DFT results

When Pd8As2P in C2/m is calculated with r²SCAN, the modulus of rigidity is 28 GPa and the tensile modulus is 79 GPa.